Within r²SCAN, YGa2Al in P-3m1 is found to have a volume of 19.2 A^3/atom.
Within r2SCAN+rVV10, Cd4Te3S in I-42m is found to have a shear modulus G of 14 GPa and a Young's modulus of elasticity of 38 GPa.
AcGe2 in I4_1/amd was studied in r²SCAN, where its theoretical density equals 7.86 g/cm³, its formation energy with respect to competing phases equals -16 meV atom⁻¹, its cohesive energy of the solid equals 4.47 eV per atom and its density of states at the Fermi level equals 0.39 per eV per atom.
The (001) surface of Ag2HgSnSeS3 in Cm was studied in r2SCAN+rVV10 (remark: may be polar), where its γ_surf equals 0.96 J/m2.
BSCl in P3m1 was studied in HSE06, where its theoretical energy gap equals 3.67 eV.
Within PBEsol, CsPt3S4 in P6/mmm is found to have a magnetic moment per atom of 0.00 Bohr magnetons per atom.
Within r²SCAN, HgZnSi2As4 in I-4 is found to have a hydrogenic donor ionization energy ED of 3.9 meV, an effective Bohr radius of a hydrogenic donor of 115.5 Å and a static relative permittivity εr screening a point charge of 15.8.
In3AsSe6 in P-1 was studied in r2SCAN+rVV10, where its theoretical density equals 5.44 g/cm³, its formation energy with respect to competing phases equals 35 meV atom⁻¹ and its cohesive energy of the solid equals 3.23 eV per atom.